{"compound": "single Mo adatom on W(110) with 0.25 ML Mn substituted into the top layer", "method": "RPBE", "remark": "the same calculation in r2SCAN+rVV10 missed its lab check on metal adatoms; the added element's arrangement is assumed", "energy of adsorption from the free atom (negative for stable adsorption) [eV]": -5.120}